| Compound | Symmetry | Theory | Result |
|---|---|---|---|
| NaCuMn3Se4 | No. 215 | r²SCAN | maximum local magnetic moment 4.29 Bohr magnetons; spontaneous magnetization 0.00 T; energy gain of the FM state over the most stable alternative spin configuration -91 meV per magnetic atom |
| CoGa2O5 | No. 12 | r²SCAN+U | theoretical density 5.55 g cm⁻³; energy above the convex hull of competing phases 65 meV/atom |